DFT results

anticotunnite cesium sulfide by r2SCAN+rVV10 -> nearest neighbours (Cs–S) 3.38 Å
V13Rh3 (space group Amm2) by DFT (r2SCAN) -> nearest neighbours (V–Rh) 2.51 Å, nearest neighbours (V–V) 2.51 Å
Na3PaNp3S8 (space group R-3m, rhombohedral) by DFT (r2SCAN) -> nearest neighbours (Pa–S) 2.74 Å, nearest neighbours (Np–S) 2.82 Å, nearest neighbours (Na–S) 2.96 Å
MgZn2Ga8 (space group C2/m, monoclinic) by DFT (r2SCAN) -> nearest neighbours (Ga–Ga) 2.66 Å, nearest neighbours (Zn–Zn) 2.72 Å, nearest neighbours (Zn–Ga) 2.76 Å, nearest neighbours (Mg–Ga) 2.88 Å